DFT results

| formula | space group | theory | result |
|---|---|---|---|
| Na3CuH4 (sodium copper hydride) | No. 31 | r2SCAN | electron density-of-states effective mass 1.1 m0; electron effective density of states (Nc) at room temperature 2.9e+19 cm^-3; splitting between the lowest and second-lowest conduction bands 0.51 eV; mh 1.6 m0; density of states effective mass of holes 2.5 m0; hole effective density of states (Nv) at room temperature 1e+20 cm^-3 |
| Sr2CeS4 (strontium cerium sulfide) | No. 55 | r²SCAN+rVV10 | electron effective mass along [001] 23 m0 |
| Zr5Ge3 | I4/mcm | r2SCAN | imaginary dielectric function ε2 (interband only) at 0.5 eV 82; imaginary dielectric function ε2 (interband only) at 0.75 eV 39; imaginary dielectric function ε2 (interband only) at 1 eV 25; imaginary dielectric function ε2 (interband only) at 1.25 eV 21; imaginary dielectric function ε2 (interband only) at 1.5 eV 17; imaginary dielectric function ε2 (interband only) at 2 eV 17 |
| Sr3Ir2O7 (strontium iridium oxide) | No. 13 | r2SCAN | total magnetic moment per atom 0.0 Bohr magnetons per atom |
| intermetallic Ca5Pt3 | No. 140 | r2SCAN | average Bader charge of Ca 1.29 e; average Bader charge of Pt -2.14 e |
| intermetallic SrPd4Sn12 | No. 204 | r2SCAN | real permittivity ε′ at 633 nm -7.3; optical dielectric constant (imaginary part, 633 nm) 26 |
| Sr2Pb2HoCu3O8 | No. 123 | r2SCAN | average volume per atom 14 Å³ per atom |
| Ba2Pd4InGe3 (barium palladium indium germanide) | No. 115 | r2SCAN | per-atom electron population of the occupied In(5p) states 2.0; occupied In 5p band centre relative to EF -3.10 eV; per-atom electron population of the occupied Ge(4s) states 1.6; occupied Ge 4s band centre relative to EF -8.47 eV; per-atom electron population of the occupied Ge(4p) states 3.0; occupied Ge 4p band centre relative to EF -2.76 eV |
| YMnGaO5 (yttrium manganese gallium oxide) | No. 55 | r²SCAN+U | bulk modulus B 189 GPa |
| Zr3PbO | Cmcm | r2SCAN | per-atom electron population of the occupied O(2p) states 4.8; occupied O 2p band centre relative to EF -7.18 eV |
| NiBO3 | No. 167 | r²SCAN+U | ρ × λ (worst axis) 31.5 ×10⁻¹⁶ Ω m²; spin polarization of the current 100 % |
| Hf2TiAgN (hafnium titanium silver nitride) | No. 123 | r2SCAN | imaginary dielectric function ε2 (interband only) at 0.5 eV 12; imaginary dielectric function ε2 (interband only) at 0.75 eV 16; imaginary dielectric function ε2 (interband only) at 1 eV 22; imaginary dielectric function ε2 (interband only) at 1.25 eV 25; imaginary dielectric function ε2 (interband only) at 1.5 eV 26; imaginary dielectric function ε2 (interband only) at 2 eV 19 |